Calculated properties

HSE06-D3(BJ)//r2SCAN+rVV10 gives the etch step (*Si)2(*SiF)CF → the surface without it + CF2(g) (CF2 leaving, with its neighbour's F; C in place of the reacting Si atom) on (2×1) Si(100) with one fluorine atom chemisorbed on each atom of the surface dimers (lateral cell size: 1.18 nm²) (remark: for the first to leave a perfect terrace; its k-points omit Γ, so the gap may be too wide) a computed gap of the thin slab with its surface states (after the step, with any gaseous product gone) of 1.12 eV, a highest occupied level of the slab (after the step, with any gaseous product gone, relative to vacuum) of -6.64 eV and a lowest unoccupied level of the slab (after the step, with any gaseous product gone, relative to vacuum) of -5.52 eV.
r2SCAN+rVV10 predicts that the etch step HBr(g) → Br (on 1 Sn) + H (on 1 O) (HBr splitting its H-Br bond, starting over Sn and O) on clean (110) face of SnO2 in the tetragonal rutile structure (lateral cell size: 1.29 nm²) (remark: sensitive to the slab's thickness) has a computed gap of the thin slab with its surface states (before the step) of 1.41 eV and a computed gap of the thin slab with its surface states (with the products adsorbed) of 1.39 eV.
HSE06-D3(BJ)//r2SCAN+rVV10 gives the etch step (*O)2Si(CH3)2 + HF(g) + HF(g) → (*O)SiF(CH3)2 + *OH + HF(g) (HF breaking the Si-O back bond, with a second HF as the proton's relay) on amorphous SiO2 functionalized with Si-CH3 at 4.1 groups per nm² (fourfold-coordinated Si, initially 1.64/1.65 Å from its O neighbors and 1.84/1.85 Å from its C neighbors, 1.65 Å bond dissociates, 1.45 nm² simulation cell) (remark: may include the release of crowding strain; one patch of a glass that a learned potential made; one site of one small amorphous model) a computed gap of the thin slab with its surface states (after the step, with any gaseous product gone) of 6.91 eV, a highest occupied level of the slab (after the step, with any gaseous product gone, relative to vacuum) of -8.02 eV and a lowest unoccupied level of the slab (after the step, with any gaseous product gone, relative to vacuum) of -1.11 eV.
HSE06-D3(BJ)//r2SCAN+rVV10 gives the etch step COF2(g) → COF (on 1 O and 1 Zn) + F (on 2 Zn) (COF2 breaking its C-F bond) on ZnO(10-10) (wurtzite, P6_3mc, clean surface) (lateral cell size: 1.34 nm²) (remark: the saddle covers only a later part of the step) a computed gap of the thin slab with its surface states (at the transition state) of 2.55 eV.
r2SCAN+rVV10 predicts that the etch step (*Ge)2(*GeCl)GeCl + Br2(g) → (*Ge)2GeBrCl + *GeBrCl (Br2 breaking the Ge-Ge dimer bond) on (2×1) Ge(100) with one chlorine atom chemisorbed on each atom of the surface dimers (lateral cell size: 1.28 nm²) (remark: its k-points omit Γ, so the gap may be too wide) has a computed gap of the thin slab with its surface states (before the step) of 1.32 eV and a computed gap of the thin slab with its surface states (with the products adsorbed) of 1.14 eV.
HSE06-D3(BJ)//r2SCAN+rVV10 gives the reaction O-H* + AlMe2(OiPr) → O-AlMe(OiPr)* + CH4 (first ligand exchange) on hydroxylated monoclinic HfO2(001), with 7.6 bridging OH per nm² (computational cell spanning 1.06 nm^2) a computed gap of the thin slab with its surface states (before the step) of 5.93 eV, a highest occupied level of the slab (before the step, relative to vacuum) of -7.85 eV, a lowest unoccupied level of the slab (before the step, relative to vacuum) of -1.92 eV, a computed gap of the thin slab with its surface states (at the transition state) of 5.73 eV, a computed gap of the thin slab with its surface states (after the step, with any gaseous product gone) of 5.58 eV and a highest occupied level of the slab (after the step, with any gaseous product gone, relative to vacuum) of -6.95 eV.
r2SCAN+rVV10 gives the etch step (*N)2(*NH)SnF + H2O(g) → (*N)2SnF(OH)···*NH2 (H2O adding across the Sn-N back bond (to *NH); Sn in place of the reacting Si atom) on β-Si3N4(0001) surface with 6.0 NH2 groups and 6.0 NH groups per nm² (lateral cell size: 1.50 nm²) a computed gap of the thin slab with its surface states (before the step) of 3.62 eV, a computed gap of the thin slab with its surface states (at the transition state) of 3.64 eV and a computed gap of the thin slab with its surface states (with the products adsorbed) of 3.71 eV.
HSE06-D3(BJ)//r2SCAN+rVV10 gives the etch step *OH + *OH → *O + H2O(g) (H2O forming from OH and a neighbouring OH; once the site has reacted with 2 HBr) on bare MgO(100) (1.41 nm² cell) a computed gap of the thin slab with its surface states (after the step, with any gaseous product gone) of 3.39 eV, a highest occupied level of the slab (after the step, with any gaseous product gone, relative to vacuum) of -6.17 eV and a lowest unoccupied level of the slab (after the step, with any gaseous product gone, relative to vacuum) of -2.78 eV.
HSE06-D3(BJ)//r2SCAN+rVV10 predicts that the reaction AsH3(g) → AsH2* + H* (dissociative adsorption; AsH2 goes to the In atom and H to the P atom) at two top atoms that surface each other across a trough (bare In and bare P) on clean (110) surface of InP (computational cell spanning 1.47 nm^2) (remark: its k-points omit Γ, so the gap may be too wide) has a computed gap of the thin slab with its surface states (before the step) of 2.37 eV, a highest occupied level of the slab (before the step, relative to vacuum) of -5.83 eV, a lowest unoccupied level of the slab (before the step, relative to vacuum) of -3.46 eV, a computed gap of the thin slab with its surface states (at the transition state) of 2.32 eV and a computed gap of the thin slab with its surface states (with the products adsorbed) of 2.28 eV.
HSE06-D3(BJ)//r2SCAN+rVV10 predicts that the etch step *AlF2 + HCl(g) → *AlF2-Cl + H (on 1 O) (HCl splitting its H-Cl bond) on a-Al2O3 with 7.2 F atoms/nm² (Al site starting with two Al–F bonds (1.65, 1.72 Å) and two Al–O bonds (1.79, 1.82 Å), 1.11 nm² periodic cell) (remark: one patch of a glass that a learned potential made; one site of one small amorphous model; the surface is metastable, as it has a lower form) has a computed gap of the thin slab with its surface states (before the step) of 5.53 eV, a highest occupied level of the slab (before the step, relative to vacuum) of -9.28 eV, a lowest unoccupied level of the slab (before the step, relative to vacuum) of -3.74 eV, a computed gap of the thin slab with its surface states (at the transition state) of 5.50 eV and a computed gap of the thin slab with its surface states (with the products adsorbed) of 4.88 eV.
r2SCAN+rVV10 gives the etch step *AlF + *N + HF(g) + HF(g) → *AlF-F + *N-H + HF(g) (HF splitting its H-F bond over AlF and N, with a second HF as the proton's relay) on F/H-terminated AlN(10-10) (one F per surface Al, one H per surface N) (lateral cell size: 0.93 nm²) a computed gap of the thin slab with its surface states (before the step) of 5.27 eV and a computed gap of the thin slab with its surface states (after the step, with any gaseous product gone) of 5.27 eV.
HSE06-D3(BJ)//r2SCAN+rVV10 gives the etch step SOCl2(g) → Cl (on 3 Mo) + SOCl (near the surface, with no covalent bond to it) (SOCl2 breaking its S-Cl bond) on monolayer MoS2, with one top S in 16 missing (1.40 nm² cell) (remark: its k-points omit Γ, so the gap may be too wide) a computed gap of the thin slab with its surface states (before the step) of 1.68 eV, a highest occupied level of the slab (before the step, relative to vacuum) of -6.28 eV, a lowest unoccupied level of the slab (before the step, relative to vacuum) of -4.60 eV and a computed gap of the thin slab with its surface states (at the transition state) of 1.38 eV.
HSE06-D3(BJ)//r2SCAN+rVV10 predicts that the etch step (*C)SiH3 + H(g) → *CH + SiH3(g) (H• breaking the last Si-C back bond, from the C side; once the site has reacted with 2 H2) on (0001) face of 4H-SiC with one hydrogen atom bonded to every surface silicon atom (lateral cell size: 0.98 nm²) (remark: on the hexagonally stacked one of this polytype's two terraces) has a computed gap of the thin slab with its surface states (before the step) of 3.41 eV, a highest occupied level of the slab (before the step, relative to vacuum) of -6.41 eV and a lowest unoccupied level of the slab (before the step, relative to vacuum) of -2.99 eV.
HSE06-D3(BJ)//r2SCAN+rVV10 gives the etch step (*Ge)(*GeH)(*Si)Si(OH) + HBr(g) → (*GeH)(*Si)SiBr(OH) + *GeH (HBr breaking the Si-Ge back bond) on (OH + H)/Si0.5Ge0.5(100) (one Si–OH and one Ge–H per dimer, alternate sides of the row) (silicon atom with starting bonds of 1.66 Å to oxygen, 2.36 Å to silicon and 2.39 and 2.47 Å to germanium, losing the 2.39 Å bond, 1.22 nm² simulation cell) (remark: its k-points omit Γ, so the gap may be too wide; one random arrangement of the alloy) a computed gap of the thin slab with its surface states (before the step) of 1.89 eV, a highest occupied level of the slab (before the step, relative to vacuum) of -5.00 eV and a lowest unoccupied level of the slab (before the step, relative to vacuum) of -3.11 eV.